Computed values

r²SCAN predicts that CdAl4O7 [C2/c, no. 15] has an electron band mass of 0.43 m₀.
r2SCAN+U predicts that PbFeO3 [R-3, no. 148] has an abs(m_spin) on Fe (SOC) of 3.92 μB and a net spin moment with SOC of 4.10 μB per formula unit.
r²SCAN predicts that Ca2LaIn9 [P4/mmm] has a Ca 3d contribution to N(EF) in states per eV per Ca atom of 0.38, a La 5d contribution to N(EF) in states per eV per La atom of 0.68, a La 4f contribution to N(EF) in states per eV per La atom of 0.13, an In 5s contribution to N(EF) in states per eV per In atom of 0.097 and an In 5p contribution to N(EF) in states per eV per In atom of 0.32.
r²SCAN predicts that Ni2RhPtGe2 [P4mm, no. 99] has an electron occupation of the 3d subshell per nickel atom of 8.9, a mean energy of the filled nickel 3d states measured from the Fermi level of -1.92 eV, an electron occupation of the 4d subshell per rhodium atom of 8.5, a mean energy of the filled rhodium 4d states measured from the Fermi level of -2.28 eV, an electron occupation of the 5d subshell per platinum atom of 9.0 and a mean energy of the filled platinum 5d states measured from the Fermi level of -3.59 eV.